Calculated properties

## LaCuSi in P-6m2, hexagonal
DFT-r2SCAN results
density: 5.956 g/cm³
mean distance to the nearest neighbour: 2.678 Å
lattice constant a: 4.172 Å
lattice constant c: 4.264 Å
mean distance from the Cu site to its 3 nearest neighbours: 2.409 Å

## Sr3CaO4 in Pm-3m
DFT-r2SCAN results
volume: 16.4 Å³/atom